DFT results

When RuCuAl4 (space group I422) (+1% uniaxial strain along [110], other dimensions held) is calculated with DFT (PBE), the DOS near EF (about ±0.2 eV) is 0.514 states/eV per atom, the E_strain is 0.881 meV atom⁻¹ and the tension-positive uniaxial stress is 1.901 GPa.
We ran PW91 on an isolated sheet of ZrSnS4 and found that its VBM depth below vacuum is 6.66 eV.
We ran PBE+D3(BJ) on WSSe (space group P-6m2) (+1.6% biaxial strain in the (0001) plane) and found that its unit-cell parameter a is 3.264 angstrom, its c lattice constant is 24.75 angstrom, its ρ_calc is 8.573 g/cc, its average nearest-neighbor distance ⟨dNN⟩ is 2.472 angstrom, its min. Se–1NN distance is 2.531 angstrom and its distance from selenium to the furthest atom in its first coordination sphere is 2.538 angstrom.
We ran DFT (PBEsol) on GaAl3N4 (space group Pm) and found that its volume is 10.7 A^3/atom.
When Sn2C (space group P-3m1) is calculated with DFT (LDA), the DOS near EF (about ±0.2 eV) is 0.547 states/eV per atom.
When KPbCl3 (space group Pm-3m) is calculated with WC, the hole eff. mass (directional harmonic avg.) is 0.172 mₑ.
We ran PBE+D3 on Si3C5 (space group P-43m) (-2.25% biaxial strain in the (001) plane) and found that its theoretical Eg is 1.18 eV.
When B4 MgO is calculated with PBE0@PBE, the theoretical Eg is 5.78 eV. In the lab, MgO (rock-salt, Fm-3m) shows a band gap of 7.8 eV (approximate).
When elpasolite K2LiFeF6 is calculated with DFT (r2SCAN), the magnetization M is 0.00 μB/atom.
When Cs3YbF6 (space group Fm-3m) is calculated with DFT (PBE), the wavenumber of the lowest-lying optical phonon at the Brillouin zone centre (negative if imaginary) is -79.41 cm^-1.
We ran rVV10 on Ge2TeSe (space group Pmc21) and found that its volume is 27.7 A^3/atom.
When Co3Fe (space group P-6m2) is calculated with DFT (r2SCAN), the magnetization M is 2.01 μB/atom.
We ran PET-OMat-S (machine-learned potential) on Ga4P2AsSb (space group Cm) and found that its B0 is 60 GPa.
When AlTaO4 (space group P2/c) is calculated with DFT (r2SCAN), the theoretical smallest valence-to-conduction band gap at the same k-point is 4.453 eV.
When MgHg4Te5 (space group I-4m2) is calculated with DFT (PBE), the theoretical Eg is 0.00 eV.
When Ga5AlP4As2 (space group Cm) is calculated with DFT (PBEsol), the hole eff. mass (directional harmonic avg.) is 0.192 mₑ, the Voigt–Reuss–Hill shear modulus is 48.48 GPa, the isotropic Young's modulus in the Voigt–Reuss–Hill (VRH) scheme is 121.0 GPa, the polycrystalline Poisson's ratio ν (Hill average) is 0.248 and the empirically predicted hardness HV is 7.321 GPa.
We ran DFT (PBEsol) on WMoO6 (space group P4/nmm) (remark: without LO-TO splitting) and found that its maximum zone-center phonon frequency (no LO-TO splitting) is 1044 cm^-1.
When Li12Mn4SO11 (space group Amm2) (+1% biaxial strain in the (010) plane) is calculated with PET-OMat-S (machine-learned potential) (remark: not the ground state), the E_strain is 1.199 meV atom⁻¹ and the mean in-plane stress σ∥ (positive = tensile) is 1.660 GPa.
When BaSrDyTaO6 (space group F-43m) is calculated with SevenNet-0 (machine-learned potential), the wavenumber of the lowest-lying optical phonon at the Brillouin zone centre (negative if imaginary) is -141.5 cm^-1.
We ran DFT (r2SCAN) on InGaB2N4 (space group Pm) and found that its mean B-site bond distance (CN = 4) is 1.823 angstrom.
When MgCd2Te3 (space group P3m1) is calculated with PET-OMAD-S (machine-learned potential), the volume is 33.9 A^3/atom.
We ran DFT (PBEsol) on Ga4Al2P5As (space group Cm) (+1% biaxial strain in the (001) plane) and found that its unit-cell parameter a is 14.53 angstrom, its unit-cell edge length b is 3.907 angstrom, its c lattice constant is 9.176 angstrom, its ρ_calc is 3.732 g/cc, its average nearest-neighbor distance ⟨dNN⟩ is 2.370 angstrom and its min. Al–1NN distance is 2.363 angstrom.
When TiTaSi4 (space group F222) is calculated with DFT (LDA), the volume is 13.9 A^3/atom.
When NdRh3Ni3As4 (space group P-6m2) is calculated with DFT (PBE), the E_form is -0.58 eV per atom.